Computed values

1. In₂MnS₂Se₂ (space group P1): SevenNet-l3i5 (machine-learned potential) (remark: without LO-TO splitting) highest optical phonon frequency at Γ 289 cm⁻¹
2. Al₃Ag₂Ta (space group P4mm): HSE06 (remark: without LO-TO splitting) highest optical phonon frequency at Γ 298 cm⁻¹
3. HgPb₂MgTe₄ (space group P2/m): PET-OMat-S (machine-learned potential) (remark: without LO-TO splitting) highest optical phonon frequency at Γ 165 cm⁻¹
4. PdHf₅ (space group P4/mmm): HSE06 (remark: without LO-TO splitting) highest optical phonon frequency at Γ 146 cm⁻¹
5. AlIn₃Cd₂O₈ (space group R3̄m): PET-OMAD-S (machine-learned potential) (remark: without LO-TO splitting) highest optical phonon frequency at Γ 608 cm⁻¹
6. In₇PAs₅Sb (space group R3m): PBEsol (remark: without LO-TO splitting) highest optical phonon frequency at Γ 299 cm⁻¹
7. CsCaH2F (space group P4/mmm): PET-MAD-S 1.6+D3(BJ) (machine-learned potential) (remark: without LO-TO splitting) highest optical phonon frequency at Γ 1065 cm⁻¹
8. Pb3MgSe2Te2 (space group R3m): SevenNet-0 (machine-learned potential) (remark: without LO-TO splitting) highest optical phonon frequency at Γ 200 cm⁻¹
9. Nb₃Li₂NaO₆ (space group Cm): PET-OMAD-S (machine-learned potential) (remark: without LO-TO splitting) highest optical phonon frequency at Γ 618 cm⁻¹
10. BaZnGaSi2 (space group I-4m2): PBEsol (remark: without LO-TO splitting) highest optical phonon frequency at Γ 378 cm⁻¹
11. FeLaGe₃ (space group I4mm): HSE06 (remark: without LO-TO splitting) highest optical phonon frequency at Γ 312 cm⁻¹
12. MoZrSe₂Te₂ (space group P6̄m2): rVV10 (remark: without LO-TO splitting) highest optical phonon frequency at Γ 298 cm⁻¹